Ni$_2$Po$_2$Cl [P3m1] by DFT (r2SCAN) → density 7.99 g/cm^3, energy above the lowest-energy combination of other phases 88 meV atom⁻¹, cohesion energy 3.27 eV per atom, DOS at E$_F$ 0.70 per eV per atom
KTl4S2I [I4/mcm] by r2SCAN+rVV10 → density 7.17 g/cm^3, cohesion energy 2.94 eV per atom